Calculated properties

reaction Ru(C6H6)(tmm)* → Ru(tmm)* + C6H6* on Ru(0001) precovered with 7.5 CO per nm², 1.59 nm² cell, tmm: trimethylenemethane by harmonic transition-state theory on rev-vdW-DF2 (remark: this method missed its lab check on clean surfaces' barriers; any barrier to entering the layer is left out; DFT didn't follow the whole path; may be too fast, as any rise to the separated fragments isn't counted) => decadic logarithm of the reactive sticking coefficient at 300 °C in the absence of blocking by the layer 0.0
the reaction (CH3)2NNH2* → N(CH3)2* + NH2* on Mo(110) precovered with 1.8 CH2CHCHCH2 per nm², 1.12 nm² cell by harmonic transition-state theory on rev-vdW-DF2 (remark: this method missed its lab check on clean surfaces' barriers; the layer has a lower arrangement that the search missed; any barrier to entering the layer is left out; may be too fast, as any rise to the separated fragments isn't counted) => decadic logarithm of the reactive sticking coefficient at 300 °C in the absence of blocking by the layer 0.0